DFT results

InAlO3 [R3c]
functional: SevenNet-0 (machine-learned potential)
volume: 10.6 Å³ per atom

ordered Nb0.5Ta0.5TiSi2 [Pmmm]
functional: rev-vdW-DF2
volume: 15.1 Å³ per atom

ordered Mg0.4Zn0.6S0.8Se0.2 [R3m]
functional: PET-OMAD-S (machine-learned potential)
volume: 21.1 Å³ per atom

ordered MgS0.5Se0.5 [P3m1]
functional: PET-MAD-S 1.6 (machine-learned potential)
volume: 24.5 Å³ per atom